[DFT (PBEsol)] Mo3 N5 W2 [P-6m2, #187]: DOS within ~0.2 eV of EF = 0.566 states/eV per atom
[PET-OMat-S (machine-learned potential)] A15 V3As [Pm-3n, #223], (110) plane strained biaxially by +1.5% (remark: without LO-TO splitting): top zone-centre optical mode = 266 cm-1
[r2SCAN meta-GGA] 4H-GeC [P63mc]: V/N = 11.9 A^3/atom
[PBE+D3(BJ)] wurtzite InP [P63mc], +2% biaxial strain in the (0001) plane, other dimensions held: strain energy per atom = 9.697 meV per atom, average of the two in-plane principal stresses (tension taken as positive) = 2.840 GPa
[DFT (PBEsol)] Ga1 In1 O6 Sc2 [R3, #146]: CBM effective mass = 0.42 m0
[DFT (PBE)] Fe5 Ni2 Pt3 [P4/mmm, #123], uniaxial strain ∥ [100]: +0.75%: DOS within ~0.2 eV of EF = 0.690 states/eV per atom, spin polarization ratio near the Fermi energy = -51.63 %, largest atomic spin magnetic moment = 2.912 μ_B
[MACE-MPA-0 (machine-learned potential)] Hf2 O8 V1 W1 [C2/m, #12], (001) plane strained biaxially by -1%: strain energy per atom = 1.816 meV per atom, average of the two in-plane principal stresses (tension taken as positive) = -2.364 GPa
[PET-OMat-S (machine-learned potential)] C6 Si5 Sn1 [P3m1, #156]: elastic stiffness coefficient c44 = 128.8 GPa